HfSiO4 in No. 141, substitutional Sb on the Hf site, charge 0, spin 1/2, about D2d symmetry, nucleus: O with 1 Si at 1.63 Å, 1 Sb at 2.15 Å and 1 Hf at 2.23 Å, 2.15 Å from the atom with the most spin, mean of 4 alike by PBEsol on HSE06 geometries (remark: this charge is never the stable one) -> a_iso(¹⁷O) -75.1 MHz, uniaxial hyperfine constant b of the oxygen-17 nucleus (A∥ = a + 2b) -13.1 MHz, local spin population from Voronoi analysis 0.085 electrons
α-quartz SiO2 in P3221, C on Si's site next to S on O's site, charge +1, spin 1/2, about C1 symmetry, nucleus: Si with 3 O at 1.61 Å and 1 S at 2.09 Å, 2.09 Å from the atom with the most spin by DD-PBE0 on HSE06 geometries -> local spin population from Voronoi analysis 0.007 electrons
a-ZrSiO4, one H2 molecule, most stable location in one simulation box, center-to-nearest-atom distance in undisturbed glass: 2.33 Å, shortest contact: H···O 2.07 Å by rev-vdW-DF2 on r2SCAN+rVV10 geometries (remark: not checked against measurements; a learned potential made the glass) -> dissolution energy (referenced to the free gas, negative if favorable) 0.02 eV
NaCl-type MgO–ZnO superlattice with (110) orientation, 3 and 1 cation planes in turn, stress-free, space group Pmmm by PBEsol (remark: not checked against measurements) -> theoretical E_gap 2.94 eV
a-Al2O3 with Pt(111) top and bottom electrodes, O atom (bonded to 2 Al at 1.66 to 1.70 Å with an angle of 145°; 4.0 Å into the amorphous Al2O3 from the electrode's outer plane) in a stack by r2SCAN ΔSCF (remark: atoms' shifts narrowly missed their lab check; one small model of the interface; the shift's zero is unsure by a few tenths of an eV) -> O 1s BE shift (reference: mean peak position in amorphous Al2O3, 3–5.5 Å from the metal) -0.91 eV
I adatom on Ru(0001) precovered with 5.9 Cl atoms per nm², periodic surface cell of 1.02 square nanometres by rev-vdW-DF2 -> smallest bond length between I of the adsorbate and Ru of the surface 2.73 Å
clean W(110) surface, N atom (in C8H24N4Ta; bonded to 2 C and Ta, and to W of the surface; one of 3 alike) of reacted Ta(NMe2)5 (split into C8H24N4Ta (on W) and C2H6N (on W)), surface coverage 0.88 nm⁻² by PBEsol ΔSCF on r2SCAN+rVV10 geometries (remark: not checked against measurements; other products may be lower) -> core-level N 1s binding-energy shift (relative to N bonded to 2 C and Ta in gaseous Ta(NMe2)5, a mean over 5 such atoms, after adding the adsorbate-free surface's work function) 0.64 eV
a shorted capacitor of polar (Pca21) Hf0.5Zr0.5O2 (001) between W(110) electrodes, 8 cation planes thick, ordered alloy, bcc W strained to fit the film, abrupt single-domain model, polarization counted from cubic fluorite, with La in place of all the outermost cations and 1/2 O removed for each outermost cation at its top interface, polarized toward the top interface by RPBE on r2SCAN+rVV10 geometries (remark: not checked against measurements) -> change in electron barrier height at the top interface relative to the stoichiometric interface -0.41 eV
the gas-phase abstraction Ti(CH3)Cl3 + CH3 → Ti(CH3)Cl2 + CH3Cl by ωB97X-D3(BJ) -> d(Ti-Cl) for the reacting bond of reactant 1 2.17 Å, BO_Mayer(Ti–Cl) of the reacting bond in reactant 1 1.15, Hirshfeld charge of Ti in the first reactant 0.45 e
ordered In0.5Ga0.5As, struck As lattice atom, CuAu-ordered zinc blende structure, bonded to 2 Ga and 2 In, 144-atom cell at 0 K, kicked along [1 -0.15 -0.7], 42° from pointing at a bonded neighbour, on a line that passes 1.1 Å from the As atom 4.2 Å ahead, one trajectory after a recoil of 15.7 eV by r2SCAN molecular dynamics -> excess potential energy over the defect-free crystal at t = 6.56 fs 0.80 eV, excess potential energy over the defect-free crystal at t = 8.38 fs 1.28 eV, excess potential energy over the defect-free crystal at t = 12.11 fs 2.47 eV, excess potential energy over the defect-free crystal at t = 18.08 fs 4.25 eV, excess potential energy over the defect-free crystal at t = 26.76 fs 4.50 eV, excess potential energy over the defect-free crystal at t = 40.39 fs 5.02 eV
Nb in Im-3m, in shear on (112) along [11-1], other stresses relaxed by r2SCAN (remark: the structure may change to another form before the highest stress) -> Cauchy shear stress at 4.4% shear strain 1.09 GPa, Cauchy shear stress at 5.2% shear strain 1.41 GPa, Cauchy shear stress at 6.1% shear strain 1.70 GPa, Cauchy shear stress at 7% shear strain 1.72 GPa, Cauchy shear stress at 7.9% shear strain 2.15 GPa, Cauchy shear stress at 8.3% shear strain 2.31 GPa
RhSi in No. 62, Br interstitial, most stable configuration, Br on the site of a displaced Si atom, 6 Rh and 4 Si neighboring Br, host Si left off lattice positions, relative to Br2 gas by r2SCAN (remark: not checked against measurements; the lowest interstitial has a host atom off its site, which may take a high barrier to reach; the small cell strains the interstitial, raising its energy) -> solution energy E_sol excluding zero-point energy 5.57 eV, solution energy E_sol including zero-point energy 5.59 eV
near-interfacial As vacancy in the Al2O3/GaAs(001) heterostructure (Ga-terminated substrate), d = 7.6 Å from interface 1 on the GaAs side, upper GaAs (001) face with cation termination contacting Al2O3, 4×Ga coordination by HSE06 (remark: one site in one model; a metastable level; this method missed its lab check; includes rebonding) -> vertical CTL from q = 0 to q = -1 with respect to the GaAs VBM 1.13 eV, lattice relaxation energy following the vertical 0 → -1 transition 0.53 eV, vertical CTL from q = -1 to q = 0 with respect to the GaAs VBM 0.11 eV, lattice relaxation energy following the vertical -1 → 0 transition 0.50 eV, mass-weighted structural difference between the equilibrium geometries in charge states 0 and -1 13.3 amu^½ Å
amorphous In-Zn oxide (In:Zn = 2:1), 21 O atoms (those within 4 Å of the defect) at an O vacancy holding two H (charge 0; as two H on metals; the missing O was bonded to 4 In; nearest metals In at 1.9 Å, In at 2.1 Å, In at 2.4 Å, In at 2.6 Å and In at 3.4 Å) by r2SCAN (remark: not checked against measurements; a learned potential made the glass) -> initial-state contribution to the mean oxygen 1s binding-energy shift from the same atoms in the absence of the defect 0.00 eV
rhombohedral perovskite AlLaO3, missing Al atom, total spin moment of 1 μB in the -2 charge state and 0 μB in the -3 charge state by DD-r2SCAN (remark: one charge is never the lowest (negative U); the carrier changes its orbital on the way; such barriers missed their lab check, and real ones can be far lower) -> classical thermal barrier for electron capture from the 1D configuration-coordinate model, starting charge state -2 1.52 eV, Marcus barrier for hole capture in charge state -3 0.00 eV
amorphous 3:2:1 indium-gallium-zinc oxide, metal atom (of those within 4 Å) whose 1s level changes most at interstitial H (charge +1) by LAK on r2SCAN geometries (remark: such values missed their lab check; a learned potential made the glass; some sites include a lasting rearrangement of the glass) -> absolute ⁶⁷Zn C_Q (mean of 4 sites where that metal is Zn) 34.1 MHz, lower end of the range of ⁶⁷Zn C_Q magnitudes across 4 sites occupied by zinc 11.6 MHz, 4-site maximum of the magnitude of C_Q = eQV_zz/h for Zn-67 where the atom in question is Zn 54.7 MHz, spread (1 s.d.) in the absolute value of the nuclear quadrupole coupling constant C_Q of ⁶⁷Zn among 4 sites where the atom is zinc 20.4 MHz, average magnitude of C_Q(⁷¹Ga) over 16 such Ga sites 19.3 MHz, ⁷¹Ga nuclear quadrupole coupling constant C_Q (smallest absolute value, 16 sites with Ga in that position) 12.4 MHz
O on N's site with added H near the interface of Si3N4 on the polar faces of GaN, at a depth of 3.9 Å in GaN, measured from interface 1 between its Ga face (0001) and Si3N4 by HSE06 (remark: one site in one model) -> net spin magnetic moment in charge state 0 0.00 Bohr magnetons
diffusion of the Ir vacancy along the coincidence interface of IrAl(110) with O-terminated α-quartz SiO2(0001), 10:6 lattice match, 0° rotation, strains of 1.4% and -0.6% in SiO2 by PBEsol (remark: the same calculation in r2SCAN missed its lab check; an idealized interface) -> migration energy along [001] 3.42 eV, migration energy along [1-10] 2.76 eV, lowest activation energy for migration along the boundary minus that in the bulk -1.81 eV, migration barrier in the easiest direction minus the bulk's, plus the segregation energy -1.99 eV
amorphous In-Zn oxide (In:Zn = 1:2), O atom (bonded to 3 In and 1 Zn; 2.70 Å from the defect) at an O vacancy holding one H (charge +1; as H on metal; the missing O was bonded to 5 Zn; nearest metals Zn at 1.9 Å, Zn at 2.0 Å, Zn at 2.1 Å, Zn at 2.4 Å and Zn at 2.5 Å) by r2SCAN (remark: such values missed their lab check; a learned potential made the glass) -> C_Q (e²qQ/h) of ¹⁷O 2.23 MHz, EFG asymmetry parameter η 0.65
gas-phase dissociative electron attachment e⁻ + PtCpMe3 → PtMe3 + Cp⁻ by ωB97M-V//ωB97X-D3(BJ) (remark: not checked against measurements) -> thermodynamic threshold energy at 0 K 1.46 eV
Zn_In-H complex near the amorphous Al2O3/bixbyite In2O3(001) interface, 3.9 Å from interface 1, on the bixbyite In2O3 side by TASK (remark: one site in one model; one charge is only metastable; its depth differs with its charge; the same calculation in HSE06 missed its lab check) -> thermodynamic charge transition level ε(+1/0) above the valence-band maximum of bixbyite In2O3 -0.53 eV
surface reaction SiH3CH3(a) → CH3(a) + SiH3(a) on Si-terminated Mo3Si(110) with F preadsorbed at 17.7 atoms nm⁻², periodic surface cell of 1.35 square nanometres by rev-vdW-DF2 (remark: not checked against measurements; the surface itself rearranges; the layer rearranges into a higher form than its reference, and a lower one may exist) -> ΔE of reaction with adsorbates at infinite separation 2.98 eV
interstitial O2 in an amorphous In–Ga–Zn oxide with atomic ratio In:Ga:Zn = 2:1:2, avg. of sites next to voids, E_C − E_F = 0, ref. O2(g) by r2SCAN (remark: a learned potential made the glass; not checked against measurements, and a related check on crystals missed; without dispersion) -> ΔE_f (charge -2) 0.17 eV
rutile SnO2, F-Ga pair (F_{O}–Ga_{Sn}), ground-state structure at each charge state q by HSE06 (remark: not checked against measurements) -> change in defect formation energy at -1.5% volumetric strain under hydrostatic deformation, charge state 0 -76 meV, change in defect formation energy at +1.5% volumetric strain under hydrostatic deformation, charge state 0 67 meV, ΔE_form (-2% biaxial strain, (001) plane, q = 0) -122 meV, ΔE_form (+2% biaxial strain, (001) plane, q = 0) 58 meV, ΔE_f (q = 0) at -1% strain under uniaxial stress along [100] -10 meV, ΔE_f (q = 0) at +1% strain under uniaxial stress along [100] 9 meV
clean β-Si3N4(0001) slab, C atom (bonded to 3 H and C; C-C 1.53 Å) of intact adsorbed Ru(EtCp)2, surface coverage 0.67 nm⁻² by PBEsol ΔSCF on r2SCAN+rVV10 geometries (remark: its lab check passed, but had no case like this; the surface is metastable, as it has a lower form; partly dissociated, with a bond stretched by over 18%) -> C 1s BE (vs. E_vac of the adsorbate-free surface, one-point calibration to experiment) 290.46 eV
Cl interstitial near the amorphous HfO2/amorphous InGaZn4O7 interface, 3.2 Å into the amorphous InGaZn4O7 from interface 2, bonded to 3 Hf + 1 In + 1 Zn at charge +3, bonded to 2 Zn at charge -1 by HISS (remark: one site in one model; a metastable level in HSE06; the same calculation in HSE06 missed its lab check) -> thermodynamic transition level ε(0/-1) relative to the valence band maximum of amorphous InGaZn4O7 1.99 eV
the reaction Mo((CH3)3CN)2(N(CH3)2)2* → Mo((CH3)3CN)(N(CH3)2)2* + (CH3)3CN* on Si-terminated tetragonal MoSi2(112) precovered with 4.8 H per nm², 1.65 nm² cell by RPBE//rev-vdW-DF2 -> E_TS − E(gas-phase reactant) 2.35 eV
clean Ir(111) surface, O atom (bonded to C; O-C 1.18 Å; one of 4 alike) of intact adsorbed dicobalt hexacarbonyl tert-butylacetylene, surface coverage 0.63 nm⁻² by r2SCAN on r2SCAN+rVV10 geometries (remark: partly dissociated, with a bond stretched by over 18%; at best metastable, as a reacted form is lower) -> initial-state Bader charge of O (no core hole) -1.14 e, QTAIM charge of O in the presence of the core hole, including the hole's charge -0.74 e, change in adsorbate Bader electron population from the ground state to the core-hole state (overestimates electron transfer) 0.87, full span of initial-state O 1s XPS shifts within the set of like atoms (highest − lowest) 0.22 eV
free-standing (001) slab of monoclinic (P21/c) ZrO2 with 6 cation layers, (2×1) slab cell, clean, 2 Sm-for-Zr substitution and 1 V_O per 54 Å² surface unit cell, dopants at the slab centre by r2SCAN+rVV10 (remark: not checked against measurements; the doped film is only metastable; includes a rearrangement of a face) -> energy of solution of Sm from cubic bixbyite Sm2O3, releasing monoclinic ZrO2 0.276 eV per Sm, absolute value of the change in the vacuum potential jump on dopant incorporation 0.58 eV
amorphous 2:3:1 indium-gallium-zinc oxide, In atom (bonded to 6 O; to 5 O without the defect; 3.92 Å from the defect) at an O vacancy holding one H (charge -1; as H on metal; the missing O was bonded to 1 In, 2 Ga and 1 Zn; nearest metals Ga at 1.6 Å, Ga at 1.8 Å, Zn at 2.5 Å, In at 2.8 Å and Ga at 3.3 Å) by LAK on r2SCAN geometries (remark: such values missed their lab check, which had only other elements; a learned potential made the glass; metals trap two of the electrons, and in HSE06 such forms are almost never as stable as charge +1) -> C_Q(¹¹⁵In) -197 MHz
Pca2₁ Hf0.5Zr0.5O2 with Ca on 6.25% and Ta on 12.5% of the cation sites, unstressed, one Hf13Zr13Ta4Ca2O64 SQS, uniform polarization inversion, SA-type oxygen displacement across the cation planes, Pbcm structure on the path by r2SCAN (remark: the same calculation in r2SCAN+rVV10 missed its lab check; real films switch at far lower fields) -> intrinsic switching field from the maximum slope of the energy path, forward 17.7 MV/cm, intrinsic coercive field from the maximum slope of the switching path, backward 21.3 MV/cm
Aurivillius-phase SrBi2Ta2O9 in Cmc21, Mg on Bi's site by r2SCAN with HSE06 band edges (remark: the host's gap is unsure; the carriers probably lie mostly on the host's atoms; this method missed its lab check) -> ε(+/-) − E_v 1.01 eV, E_c − ε(+/-) 2.76 eV